Calculated properties

Within optB88-vdW, a HfMoN(1 1 0) slab [P4/nmm, #129] (film thickness 9.0 Å) is found to have a calculated Eg of 0.0 eV.
a GaNb4Sb2(1 0 1) slab [I4/mcm, #140] (film thickness 11.2 Å) was studied in GAM, where its workfunction equals 3.8 eV.
Within HSE06, the (11-20) surface of TaWMo4Al2 [R-3m] (11.1 Å film) is found to have a workfunction of 4.6 eV.
Al3Au4Ti4Tl [P-43m, #215] was studied in r²SCAN, where its formation energy per atom equals -0.4 eV per atom.
ZnHg2SSe2 [Cmc21] was studied in Stillinger-Weber (force field), where its average volume per atom equals 25 Å3/atom.
Within EAM (force field), Ag5Au2Cu [Pmm2, #25] is found to have an incompressibility of 119 GPa.
Within PET-OMat-S (machine-learned potential), Br_Te in CoTe [P4/nmm, #129] (1/16 substitution) (remark: doubtful: it includes the strain energy of another functional's geometry) is found to have a ΔE_sub of 0.6 eV.
Ge2PdPt7Si4Sn2Zr8 [Cm, #8] was studied in r²SCAN, where its formation energy per atom equals -1.1 eV per atom.
LuO2Rb [P6_3/mmc, #194] was studied in PBEsol, where its calculated largest spacing between adjacent energy levels near the Fermi level equals 3.466 eV and its calculated energy of the lowest unoccupied state relative to the highest occupied state equals 3.466 eV.
an AgCa2GaN(0 0 1) slab [P2_1/m, #11] (film thickness 22.1 Å) was studied in PBEsol, where its DOS within ~0.2 eV of EF equals 0.346 states/eV per atom.
an AuCoCu4Sn6(1 0 0) slab [C2/m, #12] (film thickness 12.5 Å) was studied in HSE12, where its DOS within ~0.2 eV of EF equals 0.363 states/eV per atom.
Within r²SCAN, Ge_Sn in A15 SnTa3 (1/8 substitution) is found to have a cell parameter a of 5.276 angstrom, a mean dopant–neighbour distance over the 12 closest atoms of 2.885 angstrom and a volume change per atom of -0.972 %.
Within r2SCAN+rVV10+SOC, an AuCuGe2La(1 0 0) slab [I-4m2, #119] (film thickness 10.7 Å) is found to have a surface energy of 1.5 J/m².
Neutral Zr_i in C2HfZr [P-3m1, #164] (36 atoms/cell) was studied in r2SCAN+SOC, where its DOS within ~0.4 eV of EF equals 0.197 states/eV per atom.
Neutral Fe_As in AsFe3 [Pm-3n, #223] (Fe-rich case, periodic cell with 32 atoms) was studied in r2SCAN+rVV10, where its formation enthalpy equals -0.3 eV.
Neutral He_i in Si [P2_1/m, #11] (relative to the pure elements, supercell of 36 atoms) was studied in r2SCAN+rVV10, where its formation enthalpy equals 0.2 eV.